DFT results

Tl2AgBSe4 (space group Pc) by DFT-PBEsol -> mass per unit volume 7.15 g/cm³
RbCuO2 (space group Cmcm) by DFT-r2SCAN -> mass per unit volume 3.87 g/cm³, energy above the convex hull of competing phases -95 meV per atom, cohesive energy (E_coh) 3.72 eV per atom
indium oxide fluoride (InOF) (space group Pbcm) by DFT-r2SCAN -> mass per unit volume 6.60 g/cm³, energy above the convex hull of competing phases 37 meV per atom, cohesive energy (E_coh) 4.31 eV per atom; vs observed: InOF (Fddd): density = 6.6 g/cm³
ZnNiMn3O8 (space group P1) by DFT-PBE -> mass per unit volume 5.28 g/cm³, energy above the convex hull of competing phases 28 meV per atom, cohesive energy (E_coh) 4.77 eV per atom